Simulation summary

| compound | symmetry | system | functional | remark | result | experiment |
|---|---|---|---|---|---|---|
| B2PN | P-4m2 | - | r2SCAN+D3(BJ) | - | formation enthalpy -0.36 eV/atom | - |
| Bi2Te2Se | - | Bi_{Te}[0] in a sheet, 35-atom cell, from the pure elements | PBE | - | ΔEf 1.33 eV | - |
| AgCoGaO3 | Pmn21 | - | PBE | - | mean density of states in a window of roughly ±0.4 eV centred on EF 0.468 states/eV per atom; spin polarization near EF -86.55 %; largest on-site spin moment 2.378 μ_B | - |
| Cd2ZnSe3 | I-4m2 | (100) facet, 4.3 Å film | PET-OMAD-S (machine-learned potential) | - | surface energy σ 0.30 J/m² | - |
| InAl2N2As | I-4m2 | Zn_{In}, 1 in 5 | PBE | doubtful: it includes the strain energy of another functional's geometry | substitutional energy -0.67 eV | - |
| Ga3PAs2 | P3m1 | Se_{As} (site 3 of 4), 8.33% Se | LDA | - | a-axis lattice constant 3.945 Å; c-axis lattice parameter 19.13 Å; average nearest-neighbor distance at the 4-coordinate dopant site 2.515 Å; change in average atomic volume 1.156 % | - |
| simple cubic Ge | Pm-3m | (001) surface, 10.8 Å film | LDA | - | mean density of states in a window of roughly ±0.2 eV centred on EF 0.469 states/eV per atom | - |
| LaAg2 | Fd-3m | neutral Ag-on-La antisite, 24-atom cell | PBE | - | mean density of states in a window of roughly ±0.4 eV centred on EF 0.819 states/eV per atom | - |
| ordered Hf0.5Ti0.5Cl4 | P2 | V_{Cl}[0] (site 3 of 4), 30-atom cell | PBE+D3(BJ) | - | cell spin magnetic moment 1 μ_B; largest on-site spin moment 0.693 μ_B | - |
| ScInGaAlS6 | Cm | - | LDA | doubtful: it includes the strain energy of another functional's geometry | formation enthalpy -1.12 eV/atom | - |
| YCI | C2/m | sheet, 1 layer | LDA | - | WF 4.65 eV | - |
| FeNiSi2 | P21 | (100) facet, 8.9 Å film | PBE | doubtful | WF 4.57 eV | - |
| bismuth telluride | R-3m | sheet, 3 layers | r2SCAN+D3(BJ) | - | calculated minimum direct band gap 0.638 eV | bulk Bi2Te3 (R-3m): smallest direct gap 0.18 eV |
| Cs2Pb2I3ClBr2 | Fmmm | - | HSE06@PBE | - | calculated energy gap 1.76 eV | - |
| cobalt | - | (0001) film, about 8 Å thick, with Cu for the outermost Co | PBE | - | magnetic moment 0.78 μ_B/atom | - |
| CoNi | R-3m | - | EAM (force field) | - | volume per atom 11.0 Å³/atom | - |